DFT results

Q: What does PBEsol ΔSCF on r²SCAN+rVV10 geometries give for a C atom (in C6H20GeHfN3O3; bonded to 3 H and N; one of 6 alike) of the adsorbed product of the step Ge-O-H* + Hf(NMe2)4 → Ge-O-Hf(NMe2)3* + HNMe2 (earlier: GeCl4 binds at O-H and loses Cl as HCl, then H2O replaces the grafted group's Cl with OH, releasing HCl (three times)) on α-cristobalite SiO2 (101) with silanol number αOH = 4.9 nm⁻² (single silanols) (coverage 0.61 per nm²) (remark: not checked against measurements; the product may have lower forms)?
A: The core-level C 1s binding-energy shift relative to C bonded to 3 H and N in gaseous Hf(NMe2)4, a mean over 8 such atoms is -0.33 eV.

Task: estimate the PBEsol ΔSCF on r²SCAN+rVV10 geometries result for a C atom (bonded to 3 H and N; one of 8 alike) of intact adsorbed Hf(NMe2)4 on AlN(0001) slab with a mixed top termination of 75% Al–OH and 25% Al–H2O (coverage 1.00 per nm²) (remark: not checked against measurements; the slab has an unscreened polarization field; the surface is metastable, as it has a lower form; at best metastable, as a reacted form is lower).
Answer: core-level C 1s binding-energy shift relative to C bonded to 3 H and N in gaseous Hf(NMe2)4, a mean over 8 such atoms -0.66 eV

Task: estimate the PBEsol ΔSCF on r²SCAN+rVV10 geometries result for a C atom (bonded to 3 H and N; one of 6 alike) of intact adsorbed SiH(NMe2)3 on pristine RuAl(110) (coverage 1.00 per nm²) (remark: not checked against measurements; at best metastable, as a reacted form is lower; the hole is probably overscreened in this small cell).
Answer: ΔBE(C 1s) vs. C bonded to 3 H and N in SiH(NMe2)3(g) (adsorbate-free surface work function added) -0.38 eV

Q: What does PBEsol ΔSCF on r²SCAN+rVV10 geometries give for a C atom (in C2H5O; bonded to 3 H and C) of reacted EtOH (split into C2H5O (on Al) and H (on O)) on pristine surface of amorphous Al2O3 (coverage 0.90 per nm²) (remark: not checked against measurements; one small patch, and a learned potential made the glass; other products may be lower)?
A: The core-level shift of C 1s with respect to the C bonded to 3 H and C in gaseous ethanol is -0.83 eV.

Q: What does r²SCAN ΔSCF on r²SCAN+rVV10 geometries give for a C atom (in C2H6NZr; bonded to 3 H and N; one of 2 alike) of the adsorbed product of the step O-H* + (O)2Zr(NMe2)2* → (O)3Zr(NMe2)* + HNMe2 (earlier: Zr(NMe2)4 binds at O-H and loses NMe2 as HNMe2, then the grafted group loses NMe2 as HNMe2 to another O-H) on hydroxylated m-ZrO2(-111) at a bridging OH coverage of 4.5 nm⁻² (coverage 0.75 per nm²) (remark: not checked against measurements; the product may have lower forms)?
A: The ΔEB C 1s relative to Zr(NMe2)4 in the gas phase, C with 3 H and N neighbours, averaged over 8 atoms is -0.86 eV, the initial-state part of the C 1s shift (relative to C bonded to 3 H and N in gaseous Zr(NMe2)4, a mean over 8 such atoms) is -0.21 eV and the core-hole screening (final-state) term of the C 1s binding energy shift w.r.t. C with 3 H and one N neighbors in gas-phase TDMAZ, a mean over 8 such atoms is -0.65 eV.

Q: What does PBEsol ΔSCF on r²SCAN+rVV10 geometries give for a C atom (in C2H5Zn; bonded to 2 H, C and Zn) of the adsorbed product of the step O-H* + ZnEt2 → O-ZnEt* + C2H6 on hydroxylated m-HfO2(001) at a bridging OH coverage of 7.6 nm⁻² (coverage 0.95 per nm²) (remark: not checked against measurements; the product may have lower forms)?
A: The ΔBE(C 1s) relative to C bonded to 2 H, C and Zn in gaseous ZnEt2 is -1.06 eV.

Q: What does HSE06 ΔSCF on r²SCAN+rVV10 geometries give for a C atom (in C5H7O2; bonded to 3 H and C; one of 2 alike) of reacted acetylacetone (enol) (split into C5H7O2 (on Ti) and H (on O)) on bare rutile TiO2(110) (coverage 0.87 per nm²) (remark: not checked against measurements; other products may be lower)?
A: The core-level C 1s binding-energy shift relative to C bonded to 3 H and C in gaseous Hacac, a mean over 2 such atoms is -0.17 eV.

Q: What does PBEsol ΔSCF on r²SCAN+rVV10 geometries give for a C atom (in a molecule with no bond to the surface; bonded to 3 H and O; one of 3 alike) of intact adsorbed SiPh(OMe)3 on β-Si3N4 (0001) facet functionalized with NH2 at 6.0/nm² and NH at 6.0/nm² (coverage 0.67 per nm²) (remark: not checked against measurements)?
A: The ΔBE(C 1s) referenced to C with 3 H neighbors and one O neighbor in gaseous SiPh(OMe)3 is -0.91 eV.